crystal  space group  case  functional  remark  result
gaseous InCl2(NEt2)  -  name: dichloro(diethylamido)indium  G0W0@ωB97X-D3(BJ)//ωB97X-D3(BJ)  not checked against measurements  binding energy of the occupied level numbered 14 from the HOMO, degenerate sets counted once 20.9 eV; binding energy of the occupied level numbered 15 from the HOMO, degenerate sets counted once 23.1 eV; binding energy of the occupied level numbered 16 from the HOMO, degenerate sets counted once 23.7 eV; binding energy of the occupied level numbered 17 from the HOMO, degenerate sets counted once 24.3 eV; binding energy of the occupied level numbered 18 from the HOMO, degenerate sets counted once 24.8 eV; binding energy of the occupied level numbered 19 from the HOMO, degenerate sets counted once 25.4 eV
beta-Si3N4  -  Si(N)–Al(Si), on the N site with 3 Si neighbours at a mean 1.73 Å, net spin 1 μB at charge +3 and 0 μB at charge +2, in a metastable form at charge +3  HSE06 hybrid DFT  it has rearranged away from the named sites; one charge is never the lowest (negative U)  (+3/+2) defect level above the top of the valence band 0.02 eV; (+3/+2) defect level below the bottom of the conduction band 5.74 eV
CH3C(CH3)CH3(ads) → CH3C(CH2)CH3(ads) + H(ads) on RuAl(110) with mixed Al/Ru termination  -  -  harmonic transition-state theory on r2SCAN+rVV10//rev-vdW-DF2  the same calculation in rev-vdW-DF2 missed its lab check on barriers; the slab's lower magnetic state isn't used  log10 k_b (s⁻¹ per site, unit coverages) at 300 °C 4.9
diamond-cubic Ge  Fd-3m  S(Ge) defect, charge +2, no free-carrier scattering, 1e20 defects/cm³  PBEsol (partly with r2SCAN force constants) + T-matrix and Boltzmann transport  the same calculation in r2SCAN missed its lab check on dopants that give free carriers; from a small supercell, whose images affect the defect strongly; the host's gap nearly or wholly closes in this functional; the force constants are rough; sensitive to a small gap between the defect's levels  average phonon-defect relaxation rate 1/τ at 0.5 THz, force-constant change only 0.027 ns⁻¹; average phonon-defect relaxation rate 1/τ at 1 THz, force-constant change only 0.44 ns⁻¹; average phonon-defect relaxation rate 1/τ at 1.5 THz, force-constant change only 2.9 ns⁻¹; average phonon-defect relaxation rate 1/τ at 2 THz, force-constant change only 24 ns⁻¹; average phonon-defect relaxation rate 1/τ at 3 THz, force-constant change only 14 ns⁻¹; average phonon-defect relaxation rate 1/τ at 4 THz, force-constant change only 98 ns⁻¹
HfZrO4  Pc  W on Hf's site next to interstitial H, polar orthorhombic phase, Hf and Zr in alternate (001) planes, charge -1, spin 1, about C1 symmetry, nucleus: W with 1 H at 1.70 Å and 6 O at 2.05 to 2.20 Å, part of the defect and with the most spin  PBEsol on HSE06 geometries  transition-metal guests' couplings missed their lab check; the orbital term is left out, and may be large; the isotropic part lacks core polarization  dipolar hyperfine constant T(¹⁸³W) (A∥ = A_iso + 2T) 12.0 MHz
gaseous ZrF4(py)  -  name: tetrafluoro(pyridine)zirconium  G0W0@ωB97X-D3(BJ)//ωB97X-D3(BJ)  not checked against measurements  binding energy of the occupied level numbered 13 from the HOMO, degenerate sets counted once 16.0 eV; binding energy of the occupied level numbered 14 from the HOMO, degenerate sets counted once 17.1 eV; binding energy of the occupied level numbered 15 from the HOMO, degenerate sets counted once 17.3 eV; binding energy of the occupied level numbered 16 from the HOMO, degenerate sets counted once 18.9 eV; binding energy of the occupied level numbered 17 from the HOMO, degenerate sets counted once 21.6 eV; binding energy of the occupied level numbered 18 from the HOMO, degenerate sets counted once 25.3 eV
AuAl2  Fm-3m  vacancy-mediated tin diffusion, on Al's site, paired with a vacancy of Al  r2SCAN meta-GGA  -  Bader atomic charge of tin in the transition-state configuration 0.47 e; magnetic moment of Sn at the transition state 0 Bohr magnetons; saddle-point relaxation volume 8.8 Å3; shortest Sn-Au interatomic distance at the saddle point 2.68 Å; shortest Sn-Al interatomic distance at the saddle point 3.05 Å
α-quartz SiO2  P3221  P(Si)–Ga(Si), in its lowest form at each charge  HSE06 hybrid DFT  the supercell may bias an open shell's anisotropy; not checked against measurements  ε(+1/0) − E_VBM at ΔV/V = -1.5% (hydrostatic) 0.480 eV; ε(+1/0) − E_VBM at ΔV/V = +1.5% (hydrostatic) 0.471 eV; Fermi level above E_V at which the stable charge state changes between +1 and 0, with -2% biaxial strain in the (001) plane 0.495 eV; Fermi level above E_V at which the stable charge state changes between +1 and 0, with +2% biaxial strain in the (001) plane 0.479 eV; thermodynamic transition level (+1/0) relative to the valence band maximum, uniaxial stress along [100] giving -1% strain, energetically preferred orientation 0.479 eV; thermodynamic transition level (+1/0) relative to the valence band maximum, uniaxial stress along [100] giving +1% strain, energetically preferred orientation 0.474 eV